RPBE predicts that Ni solute at the Σ3 (112)[1-10] STGB in fcc Al (1 solute atom per 0.78 nm²) (remark: the same calculation in r2SCAN missed its lab check; may depend on the cell's size) has a segregation energy at the most stable site, relative to a substitutional site in bulk Al (negative = favorable segregation) of -0.56 eV.